Calculated properties

gaseous Te(vinyl)⁺ (triplet, cation of: vinyltellurium) was studied in ωB97M-V//ωB97X-D3(BJ) (remark: the singlet is spin-contaminated, so the true gap is probably about twice this), where its S–T gap E_singlet − E_triplet (without ZPVE) equals 0.28 eV.

gaseous TaCl3Br⁻ (triplet, anion of: bromotrichlorotantalum) was studied in ωB97M-V//ωB97X-D3(BJ) (remark: the singlet is spin-contaminated, so the true gap may differ much; a ground state's spin is unsure), where its S–T gap E_singlet − E_triplet (without ZPVE) equals 0.13 eV.